Simulation summary

When lanthanum diffusion via vacancies in molybdenum disilicide (I4/mmm) (Si-site substitutional–vacancy pair, vacancy also on the Si site) is calculated with r²SCAN, the QTAIM charge of La in the ground-state configuration is 0.89 e, the magnetic moment of La in the lowest-energy state is 0 μB, the ground-state relaxation volume is 12.9 Å3, the closest La-Mo contact in the lowest-energy structure is 2.44 Å and the closest La-Si contact in the lowest-energy structure is 2.75 Å.